{"formula": "HfCa2O4(100)", "sg": "Pbam, orthorhombic", "case": "5.7-Å-thick slab", "xc": "DFT (r2SCAN)", "CBM depth below vacuum [eV]": 2.94}
{"formula": "cubic CaSiO3 perovskite", "sg": "Pm-3m", "case": "Ta substituting for Ca, 1 in 8", "xc": "DFT-PBEsol", "net spin magnetisation per cell [μB]": 2.919, "largest atomic spin magnetic moment [μB]": 1.753}